DFT results

1. BaSeO3 (barium selenite) (P21/m): HSE06@PBE calculated E_g^dir 5.154 eV